1. Sc6C2O2N [C2/m]: DFT-r2SCAN net magnetization 0.0 μB per atom